Computed values

1. CsScMo2O8 (space group P-3m1): r²SCAN + spin-orbit coupling valence-band spin splitting 0.00 meV, coefficient α of the SOC-induced valence-band spin splitting 0.00 eV Å, CB spin splitting 0.00 meV, spin-splitting coefficient α_CB 0.00 eV Å
2. CuTiPSe5 (space group P-1): r²SCAN + spin-orbit coupling valence-band spin splitting 0.00 meV, coefficient α of the SOC-induced valence-band spin splitting 0.00 eV Å, CB spin splitting 0.00 meV, spin-splitting coefficient α_CB 0.00 eV Å
3. K2Pt(CN)4Br2 (space group P21/c): r²SCAN + spin-orbit coupling valence-band spin splitting 0.00 meV, coefficient α of the SOC-induced valence-band spin splitting 0.00 eV Å, CB spin splitting 0.00 meV, spin-splitting coefficient α_CB 0.00 eV Å
4. YB3O6 (space group Ibam): r²SCAN + spin-orbit coupling valence-band spin splitting 0.00 meV, coefficient α of the SOC-induced valence-band spin splitting 0.00 eV Å, CB spin splitting 0.00 meV, spin-splitting coefficient α_CB 0.00 eV Å